Crystal, Case, Method, Remark, Result
a bilayer of GaSe-type In2SSe (S-In-In-Se from the bottom) on InSe in AbbA AccA stacking, "sites lettered from the bottom, anions in capitals, strained to a common lattice", rev-vdW-DF2, not checked against measurements; sensitive to the choice of valence shells, energy relative to AbbA BaaB stacking 85.80 meV per unit cell; interlayer spacing between the facing atomic planes 3.734 Å
antiparallel bilayer of GaSe-type AlS in AbbA AccA stacking, "sites lettered from the bottom, anions in capitals", rev-vdW-DF2, not checked against measurements, energy relative to AbbA BaaB stacking 59.06 meV per unit cell; interlayer spacing between the facing atomic planes 3.720 Å
bilayer of GaSe-type GaInTe2 (Te-Ga-In-Te from the bottom) in AbbA AccA stacking, "sites lettered from the bottom, anions in capitals", HSE06-D3(BJ) on r²SCAN+rVV10 geometries, "not checked against measurements; sensitive to the layer spacing, which this method didn't relax", energy relative to AbbA BaaB stacking 153.29 meV per unit cell
bilayer of GaSe-type In2SSe (S-In-In-Se from the bottom) on GaSe-type In2SSe (Se-In-In-S from the bottom) in AbbA AccA stacking, "sites lettered from the bottom, anions in capitals", DFT (LDA), not checked against measurements, energy relative to AbbA BaaB stacking 81.82 meV per unit cell; interlayer spacing between the facing atomic planes 3.653 Å
a bilayer of GaSe-type Ga2SSe (S-Ga-Ga-Se from the bottom) on GaSe-type Ga2SSe (Se-Ga-Ga-S from the bottom) in AbbA CbbC stacking, "sites lettered from the bottom, anions in capitals", r²SCAN+rVV10, not checked against measurements, energy relative to AbbA BaaB stacking 1.54 meV per unit cell; interlayer spacing between the facing atomic planes 3.136 Å; interlayer breathing mode of rigid layers 26.1 cm-1
"GaSe-type In2SeTe bilayer in AbbA CbbC stacking with the layers facing each other through their Se planes, each layer Se-In-In-Te from the interface outward", "sites lettered from the bottom, anions in capitals", rev-vdW-DF2, not checked against measurements; sensitive to the choice of valence shells, energy relative to AbbA BaaB stacking -19.13 meV per unit cell; interlayer spacing between the facing atomic planes 2.817 Å